Calculated properties

* C_P in single-layer phosphorene without substrate: rev-vdW-DF2 (remark: not checked against measurements) formation energy when neutral (from graphite and black P) 1.81 eV, formation energy when neutral (with P from the monolayer itself and the rest from the elements) 1.91 eV
* Cr on S's site in free-standing monolayer 2H-WS2: rev-vdW-DF2 (remark: a lower bound, as the guest's own compounds aren't counted; not checked against measurements) formation energy when neutral (W-rich, with Cr from bcc Cr) 3.33 eV, formation energy when neutral (S-rich, with Cr from bcc Cr) 4.58 eV
* vanadium on W's site in free-standing monolayer 2H-WSe2: r²SCAN+rVV10 (remark: a lower bound, as the guest's own compounds aren't counted; not checked against measurements) formation energy when neutral (W-rich, with V from bcc V) -0.30 eV, formation energy when neutral (Se-rich, with V from bcc V) -1.92 eV
* S on Te's site in free-standing monolayer 2H-MoTe2: HSE (remark: not checked against measurements) formation energy when neutral (from α-S and solid Te) -0.84 eV
* Cl-for-Se substitution in a freestanding 1T-phase HfSe2 monolayer: rev-vdW-DF2 (remark: depends on the cell's size; not checked against measurements) formation energy when neutral (from Cl2 gas and solid Se) -0.75 eV
* Co substituting for Mo adjacent to V_S in free-standing monolayer 2H-MoS2: HSE (remark: a hybrid suits the metal reservoir poorly; a lower bound, as the guest's own compounds aren't counted; not checked against measurements) formation energy when neutral (Mo-rich, with Co from hcp Co) 4.07 eV, formation energy when neutral (S-rich, with Co from hcp Co) 2.61 eV
* Re on Pt's site in free-standing monolayer 1T-PtSe2: HSE (remark: a hybrid suits the metal reservoir poorly; a lower bound, as the guest's own compounds aren't counted; not checked against measurements) formation energy when neutral (Pt-rich, with Re from hcp Re) 1.34 eV, formation energy when neutral (Se-rich, with Re from hcp Re) -0.21 eV
* Br-for-Se substitution in a freestanding 1T-phase ZrSe2 monolayer: HSE (remark: depends on the cell's size; a lower bound, as the guest's own compounds aren't counted; not checked against measurements) formation energy when neutral (Zr-rich, with Br from solid Br) -2.36 eV, formation energy when neutral (Se-rich, with Br from solid Br) -0.01 eV
* F on S's site in free-standing monolayer 1T-PtS2: r²SCAN+rVV10 (remark: a lower bound, as the guest's own compounds aren't counted; not checked against measurements) formation energy when neutral (Pt-rich, with F from F2 gas) -1.35 eV, formation energy when neutral (S-rich, with F from F2 gas) -0.80 eV
* NH on S's site in free-standing monolayer 1T-SnS2: rev-vdW-DF2 (remark: not checked against measurements) formation energy when neutral (from N2 gas, H2 gas and α-S) 0.34 eV
* an adatom of Al on free-standing monolayer GaSe: rev-vdW-DF2 (remark: a carrier spreads over the cell; not checked against measurements) formation energy when neutral (from fcc Al) 2.21 eV
* Sb on In's site beside a vacancy of Se in free-standing monolayer InSe: rev-vdW-DF2 (remark: a lower bound, as the guest's own compounds aren't counted; not checked against measurements) formation energy when neutral (In-rich, with Sb from solid Sb) 1.98 eV, formation energy when neutral (Se-rich, with Sb from solid Sb) 1.98 eV
* Sb_Ga defect in a free-standing GaTe monolayer: HSE (remark: not checked against measurements) formation energy when neutral (from solid Sb and solid Ga) 1.98 eV
* Al on Mo's site in free-standing monolayer 2H-MoSe2: HSE (remark: not checked against measurements) formation energy when neutral (from fcc Al and bcc Mo) 2.87 eV
* Cl-for-S substitution in a freestanding 1T-phase HfS2 monolayer: HSE (remark: depends on the cell's size; a lower bound, as the guest's own compounds aren't counted; not checked against measurements) formation energy when neutral (Hf-rich, with Cl from Cl2 gas) -2.48 eV, formation energy when neutral (S-rich, with Cl from Cl2 gas) 0.18 eV
* adatom of Se on the Se face on free-standing monolayer WSSe (Janus 2H): HSE (remark: not checked against measurements) formation energy when neutral (from solid Se) 1.46 eV
* h-BN (monolayer, free-standing), defect: Ti_N: r²SCAN+rVV10 (remark: the same atoms are lower as another defect; depends on the cell's size; a lower bound, as the guest's own compounds aren't counted; not checked against measurements) formation energy when neutral (B-rich, with Ti from hcp Ti) 7.35 eV, formation energy when neutral (N-rich, with Ti from hcp Ti) 10.04 eV
* Rh at the Pd site of monolayer PdS2 in the pentagonal phase (free-standing): HSE (remark: a hybrid suits the metal reservoir poorly; a lower bound, as the guest's own compounds aren't counted; not checked against measurements) formation energy when neutral (S-rich, with Rh from fcc Rh) -0.93 eV, formation energy when neutral (Pd-rich, with Rh from fcc Rh) 0.35 eV
* adatom of S on the S face on free-standing monolayer MoSSe (Janus 2H): HSE (remark: not checked against measurements) formation energy when neutral (from α-S) 1.14 eV
* H adatom on free-standing monolayer GaS: HSE (remark: the same atoms are lower as another defect; not checked against measurements) formation energy when neutral (from H2 gas) 1.92 eV
* Se on Sn's site in free-standing monolayer SnSe (puckered): rev-vdW-DF2 (remark: the same atoms are lower as another defect; not checked against measurements) formation energy when neutral (from solid Se and α-Sn) 1.85 eV, formation energy when neutral (Sn-rich) 2.54 eV, formation energy when neutral (Se-rich) 1.17 eV
* Te on Se's site in free-standing monolayer 1T-SnSe2: r²SCAN+rVV10 (remark: a lower bound, as the guest's own compounds aren't counted; not checked against measurements) formation energy when neutral (Sn-rich, with Te from solid Te) 0.01 eV, formation energy when neutral (Se-rich, with Te from solid Te) 0.56 eV
* Ti-for-Zr substitution in a freestanding 1T-phase ZrS2 monolayer: r²SCAN+rVV10 (remark: a lower bound, as the guest's own compounds aren't counted; not checked against measurements) formation energy when neutral (Zr-rich, with Ti from hcp Ti) 1.07 eV, formation energy when neutral (S-rich, with Ti from hcp Ti) -4.12 eV
* OH on Se's site in free-standing monolayer PdSe2 (pentagonal): HSE (remark: a hybrid suits the metal reservoir poorly; a lower bound, as the guest's own compounds aren't counted; not checked against measurements) formation energy when neutral (Se-rich, with O from O2 gas and H from H2 gas) -0.10 eV, formation energy when neutral (Pd-rich, with O from O2 gas and H from H2 gas) -0.75 eV